First-principles data

DFT-r2SCAN gives Au2La3Mg2Si4 (Immm) a principal component of the electric field gradient at the magnesium site of -0.70 ×10²¹ V/m², a Mg quadrupolar asymmetry parameter ηQ of 0.11, a magnitude of e²qQ/h at the Mg site of 3.38 MHz and a Mg NQR frequency ν_NQR (highest line) of 1.01 MHz.

r2SCAN+rVV10 predicts that CsRb2AlS3 (C2/m) has a principal component of the electric field gradient at the cesium site of 6.33 ×10²¹ V/m², a Cs quadrupolar asymmetry parameter ηQ of 0.55, a magnitude of e²qQ/h at the Cs site of 0.525 MHz, a Cs NQR frequency ν_NQR (highest line) of 0.109 MHz, a principal component of the electric field gradient at the aluminum site of 1.97 ×10²¹ V/m² and an Al quadrupolar asymmetry parameter ηQ of 0.54.

r2SCAN+U predicts that F8KMoPb2 (P2/m) has a principal component of the electric field gradient at the molybdenum site of -3.69 ×10²¹ V/m², a Mo quadrupolar asymmetry parameter ηQ of 0.71, a magnitude of e²qQ/h at the Mo site of 1.96 MHz and a Mo NQR frequency ν_NQR (highest line) of 0.545 MHz.

r2SCAN+rVV10 predicts that Ba2Te5ThZn (Cmc2_1) has a principal component of the electric field gradient at the zinc site of 4.72 ×10²¹ V/m², a Zn quadrupolar asymmetry parameter ηQ of 0.68, a magnitude of e²qQ/h at the Zn site of 13.9 MHz, a Zn NQR frequency ν_NQR (highest line) of 3.89 MHz, a principal component of the electric field gradient at the thorium site of -13.3 ×10²¹ V/m² and a Th quadrupolar asymmetry parameter ηQ of 0.50.

r2SCAN+U+rVV10 predicts that CaCl6Rb2V (Fm-3m) has a principal component of the electric field gradient at the rubidium site of 0.00 ×10²¹ V/m², a principal component of the electric field gradient at the calcium site of 0.00 ×10²¹ V/m², a principal component of the electric field gradient at the vanadium site of 0.006 ×10²¹ V/m², a V quadrupolar asymmetry parameter ηQ of 0.00, a magnitude of e²qQ/h at the V site of 0.0078 MHz and a V NQR frequency ν_NQR (highest line) of 0.0017 MHz.

DFT-r2SCAN gives AsNiPd (P4/nmm) a principal component of the electric field gradient at the nickel site of 0.68 ×10²¹ V/m², a Ni quadrupolar asymmetry parameter ηQ of 0.00, a magnitude of e²qQ/h at the Ni site of 2.68 MHz, a Ni NQR frequency ν_NQR (highest line) of 1.34 MHz, a principal component of the electric field gradient at the arsenic site of -4.83 ×10²¹ V/m² and an As quadrupolar asymmetry parameter ηQ of 0.00.

DFT-r2SCAN gives AgCa2In5 (Cmcm) a principal component of the electric field gradient at the silver site of 8.67 ×10²¹ V/m² and an Ag quadrupolar asymmetry parameter ηQ of 0.06.

r2SCAN+U gives O17Rb4Si4U3 (C2/m) a principal component of the electric field gradient at the silicon site of 1.97 ×10²¹ V/m² and a Si quadrupolar asymmetry parameter ηQ of 0.51.

DFT-r2SCAN predicts that AgGa2La8 (C2/m) has a principal component of the electric field gradient at the silver site of 3.44 ×10²¹ V/m², an Ag quadrupolar asymmetry parameter ηQ of 0.65, a principal component of the electric field gradient at the gallium site of -2.11 ×10²¹ V/m², a Ga quadrupolar asymmetry parameter ηQ of 0.64, a magnitude of e²qQ/h at the Ga site of 8.74 MHz and a Ga NQR frequency ν_NQR (highest line) of 4.66 MHz.

r2SCAN+rVV10 predicts that Cr2NpRb3Se6 (C2/m) has a principal component of the electric field gradient at the chromium site of -0.46 ×10²¹ V/m², a Cr quadrupolar asymmetry parameter ηQ of 0.38, a magnitude of e²qQ/h at the Cr site of 1.67 MHz and a Cr NQR frequency ν_NQR (highest line) of 0.855 MHz.

r2SCAN+rVV10 predicts that NbRaRbS4 (P2_1/m) has a principal component of the electric field gradient at the niobium site of -3.83 ×10²¹ V/m², a Nb quadrupolar asymmetry parameter ηQ of 0.04, a magnitude of e²qQ/h at the Nb site of 29.6 MHz and a Nb NQR frequency ν_NQR (highest line) of 4.93 MHz.

DFT-r2SCAN predicts that Y2Hf2O5Se2 (I4/mmm) has a principal component of the electric field gradient at the selenium site of -0.10 ×10²¹ V/m² and a Se quadrupolar asymmetry parameter ηQ of 0.00.

DFT-r2SCAN predicts that Li4Ge (P213) has a principal component of the electric field gradient at the germanium site of -1.42 ×10²¹ V/m², a Ge quadrupolar asymmetry parameter ηQ of 0.00, a magnitude of e²qQ/h at the Ge site of 6.73 MHz and a Ge NQR frequency ν_NQR (highest line) of 1.12 MHz.

DFT-r2SCAN gives CuAgIn2 (Amm2) a principal component of the electric field gradient at the copper site of 2.77 ×10²¹ V/m², a Cu quadrupolar asymmetry parameter ηQ of 0.14, a magnitude of e²qQ/h at the Cu site of 14.8 MHz, a Cu NQR frequency ν_NQR (highest line) of 7.41 MHz, a principal component of the electric field gradient at the silver site of 6.80 ×10²¹ V/m² and an Ag quadrupolar asymmetry parameter ηQ of 0.02.

DFT-r2SCAN gives Mg5PdPb (P4/mmm) a principal component of the electric field gradient at the lead site of -8.24 ×10²¹ V/m² and a Pb quadrupolar asymmetry parameter ηQ of 0.00.

DFT-r2SCAN predicts that Au2Ga2LaSn (P-3m1) has a principal component of the electric field gradient at the lanthanum site of 1.93 ×10²¹ V/m², a La quadrupolar asymmetry parameter ηQ of 0.00, a magnitude of e²qQ/h at the La site of 9.61 MHz, a La NQR frequency ν_NQR (highest line) of 2.06 MHz, a principal component of the electric field gradient at the gallium site of 7.55 ×10²¹ V/m² and a Ga quadrupolar asymmetry parameter ηQ of 0.00.

DFT-r2SCAN predicts that K3Na2BiF9 (P-3m1) has a principal component of the electric field gradient at the sodium site of -0.031 ×10²¹ V/m², a Na quadrupolar asymmetry parameter ηQ of 0.00, a magnitude of e²qQ/h at the Na site of 0.079 MHz, a Na NQR frequency ν_NQR (highest line) of 0.040 MHz, a principal component of the electric field gradient at the bismuth site of -6.75 ×10²¹ V/m² and a Bi quadrupolar asymmetry parameter ηQ of 0.00.

DFT-r2SCAN gives SrAl2(SeO3)4 (P-1) a principal component of the electric field gradient at the strontium site of 3.36 ×10²¹ V/m², a Sr quadrupolar asymmetry parameter ηQ of 0.35, a magnitude of e²qQ/h at the Sr site of 24.8 MHz and a Sr NQR frequency ν_NQR (highest line) of 4.09 MHz.

DFT-r2SCAN predicts that Ru2Zn2Ge (P4/mbm) has a principal component of the electric field gradient at the ruthenium site of 3.75 ×10²¹ V/m², a Ru quadrupolar asymmetry parameter ηQ of 0.24, a magnitude of e²qQ/h at the Ru site of 41.7 MHz, a Ru NQR frequency ν_NQR (highest line) of 12.4 MHz, a principal component of the electric field gradient at the zinc site of 6.19 ×10²¹ V/m² and a Zn quadrupolar asymmetry parameter ηQ of 0.81.

r2SCAN+rVV10 predicts that AlK2NaP2 (Ibam) has a principal component of the electric field gradient at the potassium site of -1.49 ×10²¹ V/m², a K quadrupolar asymmetry parameter ηQ of 0.47, a magnitude of e²qQ/h at the K site of 2.18 MHz, a K NQR frequency ν_NQR (highest line) of 1.13 MHz, a principal component of the electric field gradient at the sodium site of 1.20 ×10²¹ V/m² and a Na quadrupolar asymmetry parameter ηQ of 0.78.

r2SCAN+U predicts that Co2F8SbSr (P-1) has a principal component of the electric field gradient at the strontium site of -1.97 ×10²¹ V/m², a Sr quadrupolar asymmetry parameter ηQ of 0.21, a magnitude of e²qQ/h at the Sr site of 14.5 MHz, a Sr NQR frequency ν_NQR (highest line) of 2.41 MHz, a principal component of the electric field gradient at the cobalt site of -3.78 ×10²¹ V/m² and a Co quadrupolar asymmetry parameter ηQ of 0.89.

DFT-r2SCAN gives BrO3ScSe (Pnma) a principal component of the electric field gradient at the bromine site of 13.6 ×10²¹ V/m², a Br quadrupolar asymmetry parameter ηQ of 0.20, a magnitude of e²qQ/h at the Br site of 102 MHz and a Br NQR frequency ν_NQR (highest line) of 51.1 MHz.

DFT-r2SCAN gives Ge2SrZn3 (C2/m) a principal component of the electric field gradient at the strontium site of 0.64 ×10²¹ V/m², a Sr quadrupolar asymmetry parameter ηQ of 0.73, a magnitude of e²qQ/h at the Sr site of 4.74 MHz and a Sr NQR frequency ν_NQR (highest line) of 0.755 MHz.

DFT-r2SCAN gives AuInZrS3 (Cmcm) a principal component of the electric field gradient at the indium site of 13.2 ×10²¹ V/m², an In quadrupolar asymmetry parameter ηQ of 0.75, a magnitude of e²qQ/h at the In site of 247 MHz, an In NQR frequency ν_NQR (highest line) of 39.2 MHz, a principal component of the electric field gradient at the zirconium site of 5.08 ×10²¹ V/m² and a Zr quadrupolar asymmetry parameter ηQ of 0.11.